formula	system	method	remark	result
amorphous InGaZnO4 of low density (5.53 g/cm³)	O atom (bonded to 2 In and 1 Zn; 2.86 Å from the defect) at an O vacancy holding two H (charge +2; as one H on metal and a hydroxyl; the missing O was bonded to 2 In and 1 Zn; nearest metals In at 2.1 Å, In at 2.1 Å, Zn at 2.6 Å, Zn at 3.6 Å and Zn at 3.6 Å)	HSE06 on r²SCAN geometries	such values missed their lab check; a learned potential made the glass	nuclear quadrupole coupling constant C_Q of ¹⁷O 4.35 MHz
a-InGaZnO (In:Ga:Zn = 1:1:2)	O atom (bonded to 1 Ga and 3 Zn; 3.21 Å from the defect) at interstitial H (charge -1; as H on metal; nearest metals Zn at 1.5 Å, In at 2.0 Å, In at 3.3 Å, Zn at 3.6 Å and In at 3.7 Å)	HSE06 on r²SCAN geometries	such values missed their lab check; a learned potential made the glass; usually not the lowest form at this charge; includes a lasting rearrangement of the glass; the sign means little, as η is near 1	nuclear quadrupole coupling constant C_Q of ¹⁷O -2.04 MHz
a-InGaZnO (In:Ga:Zn = 1:1:4)	O atom (bonded to 2 Ga and 1 Zn at 1.85 to 2.06 Å), quenched structure 2, no defects	HSE06 on r²SCAN geometries	such values missed their lab check; a learned potential made the glass	nuclear quadrupole coupling constant C_Q of ¹⁷O -3.71 MHz
a-InGaZnO (In:Ga:Zn = 2:2:1)	O atom (of a hydroxyl; neighbours Zn at 2.01 Å (which has 4 O), In at 2.25 Å (5 O), In at 2.27 Å (6 O); H at 0.989 Å; 0.99 Å from the defect) at interstitial H (charge -1; as a hydroxyl; nearest metals Zn at 2.6 Å, In at 2.7 Å, In at 2.8 Å, In at 3.0 Å and Ga at 3.2 Å)	r2SCAN	such values missed their lab check; a learned potential made the glass; metals trap two of the electrons, and in HSE06 such forms are almost never as stable as charge +1; includes a lasting rearrangement of the glass	nuclear quadrupole coupling constant C_Q of ¹⁷O -4.73 MHz; asymmetry parameter η of the electric field gradient tensor 0.37
a-InGaZnO (In:Ga:Zn = 1:2:1)	O atom (bonded to 2 In and 2 Ga; 2.57 Å from the defect) at an O vacancy (charge 0; the missing O was bonded to 3 In and 1 Ga; nearest metals In at 1.3 Å, Ga at 2.0 Å, In at 2.4 Å, In at 2.5 Å and Zn at 3.1 Å)	LAK on r²SCAN geometries	such values missed their lab check; a learned potential made the glass	nuclear quadrupole coupling constant C_Q of ¹⁷O 1.75 MHz
a-InGaZnO (In:Ga:Zn = 5:1:3)	O atom (bonded to 1 In, 1 Ga and 1 Zn; to 2 In, 1 Ga and 1 Zn without the defect; 2.85 Å from the defect) at an O vacancy (charge +2; the missing O was bonded to 3 In; nearest metals In at 2.1 Å, In at 2.4 Å, In at 2.5 Å, Ga at 3.1 Å and Zn at 3.5 Å)	r2SCAN	such values missed their lab check; a learned potential made the glass	nuclear quadrupole coupling constant C_Q of ¹⁷O 4.80 MHz; asymmetry parameter η of the electric field gradient tensor 0.56
amorphous In-Ga-Zn oxide (In:Ga:Zn = 10:1:1)	O atom (bonded to 3 In; to 4 In without the defect; 3.93 Å from the defect) at an O vacancy (charge +2; the missing O was bonded to 2 In and 1 Ga; nearest metals In at 2.0 Å, In at 2.2 Å, Ga at 2.3 Å, In at 3.6 Å and Zn at 3.8 Å)	r2SCAN	such values missed their lab check; a learned potential made the glass; includes a lasting rearrangement of the glass	nuclear quadrupole coupling constant C_Q of ¹⁷O 3.73 MHz; asymmetry parameter η of the electric field gradient tensor 0.13
a-InGaZnO (In:Ga:Zn = 4:2:3)	O atom (bonded to 1 In, 1 Ga and 2 Zn; 3.10 Å from the defect) at interstitial H (charge -1; as a hydroxyl; nearest metals Zn at 2.4 Å, Zn at 2.6 Å, Ga at 2.7 Å, In at 2.8 Å and In at 2.8 Å)	r2SCAN	such values missed their lab check; a learned potential made the glass; metals trap two of the electrons, and in HSE06 such forms are almost never as stable as charge +1	nuclear quadrupole coupling constant C_Q of ¹⁷O 2.37 MHz; asymmetry parameter η of the electric field gradient tensor 0.81
amorphous In-Zn oxide (In:Zn = 1:1)	O atom (bonded to 2 In and 1 Zn; 3.06 Å from the defect) at interstitial H (charge +1; as a hydroxyl; nearest metals In at 2.5 Å, In at 2.6 Å, In at 2.9 Å, In at 3.2 Å and Zn at 3.2 Å)	HSE06 on r²SCAN geometries	such values missed their lab check; a learned potential made the glass; includes a lasting rearrangement of the glass	nuclear quadrupole coupling constant C_Q of ¹⁷O -2.96 MHz
a-In-Zn-O (cation ratio In:Zn = 1:3)	O atom (neighbours Zn at 2.02 Å (which has 4 O), Zn at 2.04 Å (4 O), In at 2.13 Å (5 O), In at 2.57 Å (6 O), In at 2.62 Å (5 O); 1.77 Å from the defect) at an O vacancy (charge +2; the missing O was bonded to 3 In and 1 Zn; nearest metals In at 2.0 Å, In at 2.2 Å, In at 2.6 Å, Zn at 2.8 Å and Zn at 2.9 Å)	HSE06 on r²SCAN geometries	such values missed their lab check; a learned potential made the glass; includes a lasting rearrangement of the glass	nuclear quadrupole coupling constant C_Q of ¹⁷O -3.79 MHz; asymmetry parameter η of the electric field gradient tensor 0.65
a-In-Zn-O (cation ratio In:Zn = 2:1)	O atom (bonded to 2 In and 2 Zn; to 2 In and 1 Zn without the defect; 3.77 Å from the defect) at interstitial H (charge +1; as a hydroxyl; nearest metals Zn at 2.7 Å, In at 2.7 Å, In at 2.9 Å, Zn at 3.0 Å and In at 3.2 Å)	LAK on r²SCAN geometries	such values missed their lab check; a learned potential made the glass	nuclear quadrupole coupling constant C_Q of ¹⁷O -1.71 MHz
a-InGaZnO (In:Ga:Zn = 1:3:2)	O atom (bonded to 1 In and 2 Ga; 2.81 Å from the defect) at interstitial H (charge -1; as a hydroxyl; nearest metals Ga at 2.4 Å, Zn at 2.5 Å, In at 3.1 Å, Ga at 3.4 Å and Zn at 3.7 Å)	r2SCAN	such values missed their lab check; a learned potential made the glass; it may ionize in a larger cell; metals trap two of the electrons, and in HSE06 such forms are almost never as stable as charge +1	nuclear quadrupole coupling constant C_Q of ¹⁷O 4.29 MHz; asymmetry parameter η of the electric field gradient tensor 0.38